Calculated properties

1. Bi6Te5Se [P3m1, no. 156]: LDA V/N 32.3 Å³ per atom
2. WTi3N4 [P-3m1, no. 164], neutral missing Ti atom (VTi) (site 2 of 2), 32-atom simulation cell, with respect to the elemental phases: r²SCAN (remark: doubtful: it includes the strain energy of another functional's geometry) defect formation enthalpy ΔHf 2.81 eV